Relaxed structures from a DFT study of these cases:
- a 2-atom Rh cluster on bare hexagonal La2O3(0001)
- a single Rh adatom on bare hexagonal La2O3(0001)
- a 3-atom Rh cluster on bare hexagonal La2O3(0001)
- a 4-atom Rh cluster on bare hexagonal La2O3(0001)
- a 5-atom Rh cluster on bare hexagonal La2O3(0001)
- a 6-atom Rh cluster on bare hexagonal La2O3(0001)

They can include metastable forms and reference structures, such as a clean host or a free molecule. Learned potentials proposed many of the starting structures, and made any amorphous part.

A slab (La36O54Rh, net moment 1 μB), relaxed in r2SCAN+rVV10 with the first 45 atoms held:
91
Lattice="11.7859 0 0 -5.893 10.2069 0 0 0 28.8" pbc="T T F"
O 1.963 1.133 2
O 5.892 1.133 2
O 9.821 1.133 2
O -0.001 4.536 2
O 3.928 4.536 2
O 7.856 4.536 2
O -1.965 7.938 2
O 1.963 7.938 2
O 5.892 7.938 2
La -0.001 2.267 2.603
La 3.928 2.267 2.603
La 7.856 2.267 2.603
La -1.965 5.67 2.603
La 1.963 5.67 2.603
La 5.892 5.67 2.603
La -3.93 9.072 2.603
La -0.001 9.072 2.603
La 3.928 9.072 2.603
O 3.928 -0.001 4.106
O 7.856 -0.001 4.106
O 11.785 -0.001 4.106
O 1.963 3.401 4.106
O 5.892 3.401 4.106
O 9.821 3.401 4.106
O -0.001 6.804 4.106
O 3.928 6.804 4.106
O 7.856 6.804 4.106
La 1.963 1.133 5.585
La 5.892 1.133 5.585
La 9.821 1.133 5.585
La -0.001 4.536 5.585
La 3.928 4.536 5.585
La 7.856 4.536 5.585
La -1.965 7.938 5.585
La 1.963 7.938 5.585
La 5.892 7.938 5.585
O -0.001 2.267 6.241
O 3.928 2.267 6.241
O 7.856 2.267 6.241
O -1.965 5.67 6.241
O 1.963 5.67 6.241
O 5.892 5.67 6.241
O -3.93 9.072 6.241
O -0.001 9.072 6.241
O 3.928 9.072 6.241
O 1.944 1.144 8.026
O 5.892 1.135 8.036
O 9.84 1.144 8.025
O 3.939 4.544 7.999
O 7.845 4.544 7.999
O 5.891 7.895 8.049
O -1.963 7.961 8.017
O 1.961 7.961 8.018
O -0.001 4.496 8.071
La 0 2.224 8.668
La 3.931 2.28 8.687
La 7.855 2.279 8.687
La 5.893 5.633 8.7
La -1.979 5.692 8.665
La 1.978 5.691 8.665
La -3.934 9.071 8.695
La 0 9.075 8.699
La 3.933 9.072 8.695
O 3.839 0.076 10.15
O 7.946 0.077 10.148
O 0 6.829 10.095
O 5.894 10.073 10.114
O 5.893 3.386 10.161
O 2.068 3.492 10.207
O 9.715 3.491 10.207
O -3.819 6.731 10.219
O 3.818 6.728 10.22
La -0.002 4.373 11.43
La 2.033 1.075 11.679
La 9.747 1.075 11.681
La 5.89 1.248 11.664
La 3.869 4.574 11.749
La 7.912 4.573 11.749
La -1.904 7.918 11.722
La 1.899 7.917 11.722
La 5.891 7.947 11.686
O -0.001 2.152 12.066
O 0 9.206 12.136
O 3.922 2.302 12.335
O 7.863 2.302 12.336
O 5.893 5.672 12.252
O -3.914 9.038 12.302
O 3.913 9.038 12.3
O -1.889 5.696 12.546
O 1.889 5.695 12.547
Rh 0 6.04 13.446

A slab (La36O54Rh, net moment 1 μB), relaxed in PBEsol with the first 45 atoms held:
91
Lattice="11.7859 0 0 -5.893 10.2069 0 0 0 28.8" pbc="T T F"
O 1.963 1.133 2
O 5.892 1.133 2
O 9.821 1.133 2
O -0.001 4.536 2
O 3.928 4.536 2
O 7.856 4.536 2
O -1.965 7.938 2
O 1.963 7.938 2
O 5.892 7.938 2
La -0.001 2.267 2.603
La 3.928 2.267 2.603
La 7.856 2.267 2.603
La -1.965 5.67 2.603
La 1.963 5.67 2.603
La 5.892 5.67 2.603
La -3.93 9.072 2.603
La -0.001 9.072 2.603
La 3.928 9.072 2.603
O 3.928 -0.001 4.106
O 7.856 -0.001 4.106
O 11.785 -0.001 4.106
O 1.963 3.401 4.106
O 5.892 3.401 4.106
O 9.821 3.401 4.106
O -0.001 6.804 4.106
O 3.928 6.804 4.106
O 7.856 6.804 4.106
La 1.963 1.133 5.585
La 5.892 1.133 5.585
La 9.821 1.133 5.585
La -0.001 4.536 5.585
La 3.928 4.536 5.585
La 7.856 4.536 5.585
La -1.965 7.938 5.585
La 1.963 7.938 5.585
La 5.892 7.938 5.585
O -0.001 2.267 6.241
O 3.928 2.267 6.241
O 7.856 2.267 6.241
O -1.965 5.67 6.241
O 1.963 5.67 6.241
O 5.892 5.67 6.241
O -3.93 9.072 6.241
O -0.001 9.072 6.241
O 3.928 9.072 6.241
O 1.944 1.145 7.999
O 5.892 1.137 8.007
O 9.841 1.145 7.999
O -0.001 4.491 8.04
O 3.939 4.545 7.969
O 7.845 4.545 7.969
O 5.892 7.889 8.023
O -1.965 7.964 7.988
O 1.963 7.964 7.988
La -0.001 2.22 8.633
La -1.978 5.694 8.628
La 1.976 5.694 8.628
La 3.931 2.284 8.651
La 7.853 2.283 8.651
La 5.892 5.627 8.665
La -3.935 9.072 8.659
La -0.001 9.076 8.66
La 3.933 9.072 8.659
O 0 6.836 10.017
O 5.893 10.059 10.044
O 3.831 0.087 10.087
O 7.952 0.087 10.086
O 5.892 3.384 10.098
O 2.077 3.508 10.154
O 9.705 3.507 10.155
O -3.804 6.716 10.17
O 3.802 6.714 10.17
La -0.002 4.362 11.339
La 2.039 1.071 11.592
La 9.741 1.072 11.593
La 5.89 1.255 11.578
La -1.897 7.921 11.637
La 1.891 7.92 11.637
La 5.891 7.948 11.602
La 3.861 4.578 11.671
La 7.92 4.577 11.671
O -0.002 2.137 11.944
O -0.002 9.212 12.032
O 5.892 5.673 12.144
O 3.921 2.307 12.232
O 7.861 2.307 12.233
O -3.915 9.038 12.196
O 3.911 9.038 12.195
O -1.868 5.7 12.476
O 1.865 5.699 12.477
Rh -0.002 6.058 13.305

A slab (La36O54Rh, net moment 1 μB), relaxed in rev-vdW-DF2 with the first 45 atoms held:
91
Lattice="11.7859 0 0 -5.893 10.2069 0 0 0 28.8" pbc="T T F"
O 1.963 1.133 2
O 5.892 1.133 2
O 9.821 1.133 2
O -0.001 4.536 2
O 3.928 4.536 2
O 7.856 4.536 2
O -1.965 7.938 2
O 1.963 7.938 2
O 5.892 7.938 2
La -0.001 2.267 2.603
La 3.928 2.267 2.603
La 7.856 2.267 2.603
La -1.965 5.67 2.603
La 1.963 5.67 2.603
La 5.892 5.67 2.603
La -3.93 9.072 2.603
La -0.001 9.072 2.603
La 3.928 9.072 2.603
O 3.928 -0.001 4.106
O 7.856 -0.001 4.106
O 11.785 -0.001 4.106
O 1.963 3.401 4.106
O 5.892 3.401 4.106
O 9.821 3.401 4.106
O -0.001 6.804 4.106
O 3.928 6.804 4.106
O 7.856 6.804 4.106
La 1.963 1.133 5.585
La 5.892 1.133 5.585
La 9.821 1.133 5.585
La -0.001 4.536 5.585
La 3.928 4.536 5.585
La 7.856 4.536 5.585
La -1.965 7.938 5.585
La 1.963 7.938 5.585
La 5.892 7.938 5.585
O -0.001 2.267 6.241
O 3.928 2.267 6.241
O 7.856 2.267 6.241
O -1.965 5.67 6.241
O 1.963 5.67 6.241
O 5.892 5.67 6.241
O -3.93 9.072 6.241
O -0.001 9.072 6.241
O 3.928 9.072 6.241
O 1.942 1.145 8.03
O 5.893 1.135 8.043
O 9.842 1.145 8.031
O 3.94 4.542 8.005
O 7.845 4.542 8.004
O -1.964 7.963 8.027
O 1.961 7.963 8.027
O -0.001 4.498 8.079
O 5.892 7.893 8.058
La -0.001 2.228 8.674
La 3.929 2.277 8.698
La 7.854 2.279 8.697
La 5.893 5.629 8.709
La -1.983 5.691 8.678
La 1.981 5.691 8.678
La -3.937 9.076 8.708
La -0.001 9.074 8.707
La 3.935 9.075 8.707
O -0.002 6.837 10.127
O 5.892 10.063 10.132
O 3.829 0.095 10.166
O 7.954 0.092 10.171
O 5.897 3.388 10.186
O 2.07 3.503 10.233
O 9.716 3.503 10.232
O -3.811 6.713 10.249
O 3.807 6.716 10.249
La 0 4.37 11.465
La 2.041 1.071 11.718
La 9.748 1.07 11.717
La 5.896 1.257 11.696
La 5.894 7.944 11.729
La 3.867 4.577 11.784
La 7.917 4.576 11.782
La -1.889 7.91 11.762
La 1.893 7.913 11.76
O 0.001 2.146 12.11
O -0.001 9.214 12.178
O 5.892 5.677 12.304
O -3.909 9.034 12.346
O 3.91 9.034 12.348
O 3.923 2.306 12.381
O 7.866 2.305 12.382
O -1.881 5.688 12.603
O 1.882 5.69 12.603
Rh 0.001 6.042 13.492

A slab (La36O54Rh2, net moment 2 μB), relaxed in r2SCAN+rVV10 with the first 45 atoms held:
92
Lattice="11.7859 0 0 -5.893 10.2069 0 0 0 28.8" pbc="T T F"
O 1.963 1.133 2
O 5.892 1.133 2
O 9.821 1.133 2
O -0.001 4.536 2
O 3.928 4.536 2
O 7.856 4.536 2
O -1.965 7.938 2
O 1.963 7.938 2
O 5.892 7.938 2
La -0.001 2.267 2.603
La 3.928 2.267 2.603
La 7.856 2.267 2.603
La -1.965 5.67 2.603
La 1.963 5.67 2.603
La 5.892 5.67 2.603
La -3.93 9.072 2.603
La -0.001 9.072 2.603
La 3.928 9.072 2.603
O 3.928 -0.001 4.106
O 7.856 -0.001 4.106
O 11.785 -0.001 4.106
O 1.963 3.401 4.106
O 5.892 3.401 4.106
O 9.821 3.401 4.106
O -0.001 6.804 4.106
O 3.928 6.804 4.106
O 7.856 6.804 4.106
La 1.963 1.133 5.585
La 5.892 1.133 5.585
La 9.821 1.133 5.585
La -0.001 4.536 5.585
La 3.928 4.536 5.585
La 7.856 4.536 5.585
La -1.965 7.938 5.585
La 1.963 7.938 5.585
La 5.892 7.938 5.585
O -0.001 2.267 6.241
O 3.928 2.267 6.241
O 7.856 2.267 6.241
O -1.965 5.67 6.241
O 1.963 5.67 6.241
O 5.892 5.67 6.241
O -3.93 9.072 6.241
O -0.001 9.072 6.241
O 3.928 9.072 6.241
O 1.991 1.15 8.041
O 9.825 1.11 8.039
O -0.025 4.552 8.011
O 7.881 4.554 8.008
O -1.967 7.907 8.003
O 1.976 7.941 8.018
O 5.876 7.937 8.024
O 5.862 1.147 8.05
O 3.929 4.525 8.051
La 0.007 2.276 8.701
La 3.923 2.279 8.724
La 7.856 2.278 8.691
La -1.964 5.666 8.682
La 1.945 5.664 8.674
La 5.911 5.658 8.67
La -3.924 9.072 8.68
La -0.01 9.066 8.676
La 3.924 9.069 8.674
O 9.822 3.33 10.142
O 1.84 3.509 10.111
O 6.034 3.482 10.109
O 3.926 6.785 10.192
O -3.963 6.88 10.199
O 0.026 6.882 10.199
O -1.97 10.02 10.193
O -5.807 10.177 10.199
O 1.882 10.183 10.189
La 3.916 4.609 11.617
La -1.969 7.873 11.645
La 5.841 7.895 11.636
La 1.977 1.102 11.749
La 5.912 1.12 11.674
La 9.831 1.144 11.685
La 0.031 4.509 11.678
La 7.826 4.508 11.68
La 1.981 7.923 11.676
O 3.934 2.335 11.885
O -1.965 5.615 12.177
O 3.928 9.079 12.233
O 0.01 2.256 12.284
O 7.857 2.254 12.294
O 1.968 5.67 12.308
O 5.875 5.657 12.293
O -4.055 8.972 12.51
O 0.159 9.065 12.549
Rh -1.293 9.517 13.862
Rh -3.58 9.659 14.277

A slab (La36O54Rh2, net moment 2 μB), relaxed in PBEsol with the first 45 atoms held:
92
Lattice="11.7859 0 0 -5.893 10.2069 0 0 0 28.8" pbc="T T F"
O 1.963 1.133 2
O 5.892 1.133 2
O 9.821 1.133 2
O -0.001 4.536 2
O 3.928 4.536 2
O 7.856 4.536 2
O -1.965 7.938 2
O 1.963 7.938 2
O 5.892 7.938 2
La -0.001 2.267 2.603
La 3.928 2.267 2.603
La 7.856 2.267 2.603
La -1.965 5.67 2.603
La 1.963 5.67 2.603
La 5.892 5.67 2.603
La -3.93 9.072 2.603
La -0.001 9.072 2.603
La 3.928 9.072 2.603
O 3.928 -0.001 4.106
O 7.856 -0.001 4.106
O 11.785 -0.001 4.106
O 1.963 3.401 4.106
O 5.892 3.401 4.106
O 9.821 3.401 4.106
O -0.001 6.804 4.106
O 3.928 6.804 4.106
O 7.856 6.804 4.106
La 1.963 1.133 5.585
La 5.892 1.133 5.585
La 9.821 1.133 5.585
La -0.001 4.536 5.585
La 3.928 4.536 5.585
La 7.856 4.536 5.585
La -1.965 7.938 5.585
La 1.963 7.938 5.585
La 5.892 7.938 5.585
O -0.001 2.267 6.241
O 3.928 2.267 6.241
O 7.856 2.267 6.241
O -1.965 5.67 6.241
O 1.963 5.67 6.241
O 5.892 5.67 6.241
O -3.93 9.072 6.241
O -0.001 9.072 6.241
O 3.928 9.072 6.241
O 9.829 1.1 8.016
O 1.997 1.157 8.016
O 5.855 1.151 8.029
O 3.932 4.524 8.025
O -0.034 4.557 7.977
O 7.889 4.559 7.976
O -1.966 7.894 7.967
O 1.981 7.946 7.992
O 5.868 7.937 7.998
La -1.963 5.665 8.644
La 1.941 5.66 8.638
La 5.915 5.654 8.634
La -3.921 9.072 8.646
La -0.017 9.063 8.642
La 3.924 9.066 8.637
La 0.012 2.282 8.668
La 3.921 2.283 8.694
La 7.857 2.28 8.656
O 6.081 3.511 10.044
O 1.798 3.561 10.033
O 9.822 3.295 10.081
O -1.981 9.949 10.133
O 1.85 10.188 10.142
O 3.924 6.761 10.153
O -3.98 6.906 10.155
O 0.04 6.907 10.155
O -5.757 10.171 10.156
La 3.911 4.626 11.533
La 5.926 1.113 11.589
La 9.831 1.157 11.6
La 0.043 4.504 11.6
La 7.816 4.5 11.601
La -1.974 7.866 11.572
La 1.979 7.92 11.594
La 5.842 7.886 11.552
La 1.973 1.069 11.684
O 3.927 2.323 11.657
O -1.965 5.6 12.047
O 3.926 9.086 12.094
O 0.019 2.251 12.191
O 7.859 2.255 12.209
O 1.971 5.669 12.228
O 5.867 5.651 12.205
O -4.078 8.951 12.479
O 0.183 9.073 12.504
Rh -1.288 9.556 13.727
Rh -3.548 9.683 14.187

A slab (La36O54Rh2, net moment 2 μB), relaxed in rev-vdW-DF2 with the first 45 atoms held:
92
Lattice="11.7859 0 0 -5.893 10.2069 0 0 0 28.8" pbc="T T F"
O 1.963 1.133 2
O 5.892 1.133 2
O 9.821 1.133 2
O -0.001 4.536 2
O 3.928 4.536 2
O 7.856 4.536 2
O -1.965 7.938 2
O 1.963 7.938 2
O 5.892 7.938 2
La -0.001 2.267 2.603
La 3.928 2.267 2.603
La 7.856 2.267 2.603
La -1.965 5.67 2.603
La 1.963 5.67 2.603
La 5.892 5.67 2.603
La -3.93 9.072 2.603
La -0.001 9.072 2.603
La 3.928 9.072 2.603
O 3.928 -0.001 4.106
O 7.856 -0.001 4.106
O 11.785 -0.001 4.106
O 1.963 3.401 4.106
O 5.892 3.401 4.106
O 9.821 3.401 4.106
O -0.001 6.804 4.106
O 3.928 6.804 4.106
O 7.856 6.804 4.106
La 1.963 1.133 5.585
La 5.892 1.133 5.585
La 9.821 1.133 5.585
La -0.001 4.536 5.585
La 3.928 4.536 5.585
La 7.856 4.536 5.585
La -1.965 7.938 5.585
La 1.963 7.938 5.585
La 5.892 7.938 5.585
O -0.001 2.267 6.241
O 3.928 2.267 6.241
O 7.856 2.267 6.241
O -1.965 5.67 6.241
O 1.963 5.67 6.241
O 5.892 5.67 6.241
O -3.93 9.072 6.241
O -0.001 9.072 6.241
O 3.928 9.072 6.241
O 1.99 1.149 8.049
O 9.825 1.111 8.046
O -0.025 4.551 8.017
O 7.881 4.553 8.014
O -1.967 7.908 8.011
O 1.976 7.941 8.024
O 5.877 7.937 8.03
O 5.863 1.147 8.056
O 3.929 4.526 8.055
La 0.008 2.277 8.711
La 3.923 2.279 8.73
La 7.856 2.278 8.701
La -1.964 5.666 8.69
La 1.946 5.663 8.682
La 5.911 5.657 8.679
La -3.925 9.072 8.691
La -0.01 9.066 8.687
La 3.924 9.069 8.681
O 1.841 3.513 10.128
O 6.031 3.483 10.129
O 9.821 3.329 10.162
O 3.927 6.784 10.216
O -3.967 6.881 10.221
O 0.029 6.882 10.221
O -1.969 10.021 10.216
O -5.808 10.174 10.221
O 1.884 10.182 10.212
La 5.91 1.119 11.71
La 9.829 1.144 11.716
La 0.03 4.509 11.707
La 7.825 4.507 11.71
La 3.915 4.61 11.651
La -1.968 7.874 11.677
La 1.983 7.92 11.705
La 5.839 7.894 11.668
La 1.977 1.099 11.785
O 3.932 2.335 11.947
O -1.966 5.615 12.219
O 0.01 2.255 12.322
O 7.855 2.255 12.335
O 1.967 5.669 12.35
O 5.875 5.657 12.334
O 3.927 9.077 12.277
O -4.058 8.973 12.556
O 0.165 9.061 12.594
Rh -1.289 9.52 13.896
Rh -3.584 9.648 14.331

A slab (La36O54Rh3, net moment 5 μB), relaxed in r2SCAN+rVV10 with the first 45 atoms held:
93
Lattice="11.7859 0 0 -5.893 10.2069 0 0 0 28.8" pbc="T T F"
O 1.963 1.133 2
O 5.892 1.133 2
O 9.821 1.133 2
O -0.001 4.536 2
O 3.928 4.536 2
O 7.856 4.536 2
O -1.965 7.938 2
O 1.963 7.938 2
O 5.892 7.938 2
La -0.001 2.267 2.603
La 3.928 2.267 2.603
La 7.856 2.267 2.603
La -1.965 5.67 2.603
La 1.963 5.67 2.603
La 5.892 5.67 2.603
La -3.93 9.072 2.603
La -0.001 9.072 2.603
La 3.928 9.072 2.603
O 3.928 -0.001 4.106
O 7.856 -0.001 4.106
O 11.785 -0.001 4.106
O 1.963 3.401 4.106
O 5.892 3.401 4.106
O 9.821 3.401 4.106
O -0.001 6.804 4.106
O 3.928 6.804 4.106
O 7.856 6.804 4.106
La 1.963 1.133 5.585
La 5.892 1.133 5.585
La 9.821 1.133 5.585
La -0.001 4.536 5.585
La 3.928 4.536 5.585
La 7.856 4.536 5.585
La -1.965 7.938 5.585
La 1.963 7.938 5.585
La 5.892 7.938 5.585
O -0.001 2.267 6.241
O 3.928 2.267 6.241
O 7.856 2.267 6.241
O -1.965 5.67 6.241
O 1.963 5.67 6.241
O 5.892 5.67 6.241
O -3.93 9.072 6.241
O -0.001 9.072 6.241
O 3.928 9.072 6.241
O 1.963 1.135 8.034
O 5.891 1.139 8.023
O 9.819 1.135 8.027
O -0.005 4.544 8.028
O 3.932 4.533 8.022
O 7.852 4.534 8.018
O -1.96 7.932 8.029
O 1.96 7.937 8.021
O 5.892 7.936 8.027
La -0.002 2.273 8.696
La 3.921 2.262 8.671
La 7.866 2.263 8.67
La -1.976 5.662 8.683
La 1.971 5.668 8.682
La 5.893 5.679 8.669
La -3.925 9.068 8.696
La 0.002 9.078 8.682
La 3.927 9.07 8.691
O 9.801 3.414 10.147
O 7.86 6.78 10.149
O 5.881 10.197 10.13
O 1.976 3.434 10.159
O 5.897 3.404 10.174
O 3.909 6.784 10.159
O -1.935 10.201 10.158
O 1.939 10.199 10.16
O 0.037 6.826 10.265
La 5.896 1.193 11.634
La 3.982 4.509 11.633
La 7.807 4.507 11.627
La 1.97 1.135 11.663
La 9.812 1.131 11.667
La -0.005 4.518 11.712
La -1.982 7.942 11.707
La 1.975 7.945 11.713
La 5.886 7.932 11.668
O 0 2.245 12.208
O -3.946 9.079 12.211
O 3.934 9.074 12.239
O 3.928 2.266 12.251
O 7.862 2.266 12.256
O -2.069 5.607 12.315
O 5.896 5.672 12.256
O 2.127 5.627 12.423
O 0.044 9.234 12.425
Rh 0.992 5.946 14.088
Rh -0.23 8.055 14.067
Rh -1.482 5.934 14.325

A slab (La36O54Rh3, net moment 5 μB), relaxed in r2SCAN+rVV10 with the first 45 atoms held:
93
Lattice="11.7859 0 0 -5.893 10.2069 0 0 0 28.8" pbc="T T F"
O 1.963 1.133 2
O 5.892 1.133 2
O 9.821 1.133 2
O -0.001 4.536 2
O 3.928 4.536 2
O 7.856 4.536 2
O -1.965 7.938 2
O 1.963 7.938 2
O 5.892 7.938 2
La -0.001 2.267 2.603
La 3.928 2.267 2.603
La 7.856 2.267 2.603
La -1.965 5.67 2.603
La 1.963 5.67 2.603
La 5.892 5.67 2.603
La -3.93 9.072 2.603
La -0.001 9.072 2.603
La 3.928 9.072 2.603
O 3.928 -0.001 4.106
O 7.856 -0.001 4.106
O 11.785 -0.001 4.106
O 1.963 3.401 4.106
O 5.892 3.401 4.106
O 9.821 3.401 4.106
O -0.001 6.804 4.106
O 3.928 6.804 4.106
O 7.856 6.804 4.106
La 1.963 1.133 5.585
La 5.892 1.133 5.585
La 9.821 1.133 5.585
La -0.001 4.536 5.585
La 3.928 4.536 5.585
La 7.856 4.536 5.585
La -1.965 7.938 5.585
La 1.963 7.938 5.585
La 5.892 7.938 5.585
O -0.001 2.267 6.241
O 3.928 2.267 6.241
O 7.856 2.267 6.241
O -1.965 5.67 6.241
O 1.963 5.67 6.241
O 5.892 5.67 6.241
O -3.93 9.072 6.241
O -0.001 9.072 6.241
O 3.928 9.072 6.241
O 1.965 1.137 8.041
O 5.89 1.139 8.021
O 9.82 1.133 8.032
O -0.003 4.543 8.028
O 3.933 4.532 8.022
O 7.852 4.535 8.02
O -1.961 7.931 8.025
O 1.96 7.934 8.019
O 5.89 7.939 8.016
La -0.006 2.277 8.706
La 3.924 2.264 8.668
La 7.866 2.264 8.671
La -1.973 5.663 8.686
La 1.97 5.667 8.686
La 5.894 5.687 8.668
La -3.932 9.063 8.692
La 0.003 9.074 8.678
La 3.927 9.066 8.693
O 9.785 3.411 10.144
O 3.917 6.793 10.148
O 7.852 6.8 10.139
O 5.889 10.187 10.129
O 1.992 3.436 10.163
O 5.896 3.404 10.172
O -1.922 10.183 10.179
O 1.925 10.188 10.172
O 0.015 6.837 10.259
La 5.89 1.172 11.647
La 3.986 4.5 11.614
La 7.789 4.496 11.617
La 1.971 1.142 11.662
La 9.811 1.141 11.666
La 5.891 7.936 11.673
La -1.978 7.97 11.695
La 1.975 7.96 11.704
La 0.009 4.543 11.762
O 0 2.257 12.187
O 5.892 5.673 12.248
O -3.939 9.085 12.234
O 3.937 9.084 12.236
O 3.925 2.263 12.254
O 7.856 2.264 12.26
O -2.125 5.637 12.354
O 2.13 5.635 12.385
O -0.003 9.235 12.474
Rh -0.003 7.831 13.962
Rh -1.274 5.756 14.216
Rh 1.259 5.755 14.238

A slab (La36O54Rh3, net moment 3 μB), relaxed in r2SCAN+rVV10 with the first 45 atoms held:
93
Lattice="11.7859 0 0 -5.893 10.2069 0 0 0 28.8" pbc="T T F"
O 1.963 1.133 2
O 5.892 1.133 2
O 9.821 1.133 2
O -0.001 4.536 2
O 3.928 4.536 2
O 7.856 4.536 2
O -1.965 7.938 2
O 1.963 7.938 2
O 5.892 7.938 2
La -0.001 2.267 2.603
La 3.928 2.267 2.603
La 7.856 2.267 2.603
La -1.965 5.67 2.603
La 1.963 5.67 2.603
La 5.892 5.67 2.603
La -3.93 9.072 2.603
La -0.001 9.072 2.603
La 3.928 9.072 2.603
O 3.928 -0.001 4.106
O 7.856 -0.001 4.106
O 11.785 -0.001 4.106
O 1.963 3.401 4.106
O 5.892 3.401 4.106
O 9.821 3.401 4.106
O -0.001 6.804 4.106
O 3.928 6.804 4.106
O 7.856 6.804 4.106
La 1.963 1.133 5.585
La 5.892 1.133 5.585
La 9.821 1.133 5.585
La -0.001 4.536 5.585
La 3.928 4.536 5.585
La 7.856 4.536 5.585
La -1.965 7.938 5.585
La 1.963 7.938 5.585
La 5.892 7.938 5.585
O -0.001 2.267 6.241
O 3.928 2.267 6.241
O 7.856 2.267 6.241
O -1.965 5.67 6.241
O 1.963 5.67 6.241
O 5.892 5.67 6.241
O -3.93 9.072 6.241
O -0.001 9.072 6.241
O 3.928 9.072 6.241
O 1.962 1.136 8.035
O 5.9 1.131 8.028
O 9.811 1.131 8.028
O -0.004 4.536 8.028
O 3.93 4.537 8.028
O 7.856 4.539 8.014
O -1.97 7.934 8.025
O 1.962 7.946 8.012
O 5.896 7.933 8.025
La -0.007 2.267 8.698
La 3.935 2.267 8.699
La 7.857 2.28 8.678
La -1.957 5.66 8.672
La 1.964 5.68 8.698
La 5.887 5.661 8.671
La -3.929 9.082 8.67
La -0.002 9.063 8.686
La 3.931 9.063 8.685
O 1.965 3.427 10.138
O 5.923 3.403 10.149
O 9.792 3.403 10.149
O 0.006 6.828 10.162
O 3.921 6.834 10.166
O 7.856 6.79 10.162
O -1.945 10.183 10.154
O 5.869 10.183 10.154
O 1.965 10.161 10.274
La 7.855 4.582 11.635
La -2.022 7.899 11.618
La 5.944 7.899 11.62
La 1.963 1.124 11.664
La 5.884 1.15 11.702
La 9.83 1.151 11.697
La 0.003 4.549 11.673
La 3.922 4.547 11.673
La 1.965 7.944 11.764
O 0.017 2.279 12.21
O 3.915 2.278 12.212
O -3.929 9.073 12.241
O -1.961 5.658 12.252
O 1.965 5.673 12.263
O 5.891 5.658 12.253
O 7.86 2.389 12.352
O -0.163 8.942 12.446
O 4.092 8.947 12.454
Rh 0.751 9.797 14.029
Rh 3.173 9.81 14.029
Rh 7.847 1.681 14.377

A slab (La36O54Rh3, net moment 3 μB), relaxed in r2SCAN+rVV10 with the first 45 atoms held:
93
Lattice="11.7859 0 0 -5.893 10.2069 0 0 0 28.8" pbc="T T F"
O 1.963 1.133 2
O 5.892 1.133 2
O 9.821 1.133 2
O -0.001 4.536 2
O 3.928 4.536 2
O 7.856 4.536 2
O -1.965 7.938 2
O 1.963 7.938 2
O 5.892 7.938 2
La -0.001 2.267 2.603
La 3.928 2.267 2.603
La 7.856 2.267 2.603
La -1.965 5.67 2.603
La 1.963 5.67 2.603
La 5.892 5.67 2.603
La -3.93 9.072 2.603
La -0.001 9.072 2.603
La 3.928 9.072 2.603
O 3.928 -0.001 4.106
O 7.856 -0.001 4.106
O 11.785 -0.001 4.106
O 1.963 3.401 4.106
O 5.892 3.401 4.106
O 9.821 3.401 4.106
O -0.001 6.804 4.106
O 3.928 6.804 4.106
O 7.856 6.804 4.106
La 1.963 1.133 5.585
La 5.892 1.133 5.585
La 9.821 1.133 5.585
La -0.001 4.536 5.585
La 3.928 4.536 5.585
La 7.856 4.536 5.585
La -1.965 7.938 5.585
La 1.963 7.938 5.585
La 5.892 7.938 5.585
O -0.001 2.267 6.241
O 3.928 2.267 6.241
O 7.856 2.267 6.241
O -1.965 5.67 6.241
O 1.963 5.67 6.241
O 5.892 5.67 6.241
O -3.93 9.072 6.241
O -0.001 9.072 6.241
O 3.928 9.072 6.241
O 1.956 1.118 8.033
O 0.036 4.553 7.982
O 3.896 4.554 7.976
O 1.966 7.898 7.982
O 5.902 7.953 8.035
O 9.81 1.139 8.073
O 5.921 1.156 8.09
O 7.852 4.499 8.089
O -1.989 7.951 8.054
La 0.001 2.305 8.674
La 3.917 2.296 8.684
La -1.937 5.654 8.694
La 1.964 5.67 8.683
La 5.862 5.665 8.685
La -3.933 9.075 8.673
La 0.026 9.055 8.693
La 3.895 9.05 8.675
La 7.88 2.254 8.752
O -1.704 3.533 10.104
O -0.032 6.82 10.148
O 1.975 9.915 10.105
O 11.743 0.025 10.234
O 3.938 0.095 10.228
O 2.016 3.359 10.211
O 5.577 3.585 10.235
O 7.78 6.747 10.23
O 3.985 6.782 10.207
O 7.888 2.25 11.409
La 5.864 1.101 11.645
La 9.9 1.09 11.629
La 1.912 1.123 11.665
La -0.025 4.528 11.703
La 3.892 4.555 11.726
La 7.865 4.575 11.652
La -1.967 7.936 11.683
La 1.958 7.961 11.703
La 5.875 7.991 11.663
O 1.94 5.683 12.239
O -3.935 9.075 12.247
O -0.02 2.254 12.331
O -1.981 5.685 12.287
O -0.023 9.075 12.286
O 3.93 9.097 12.327
O 3.766 2.223 12.574
O 5.844 5.836 12.572
Rh 5.059 2.425 14.085
Rh 6.315 4.615 14.083
Rh 7.124 2.693 15.152
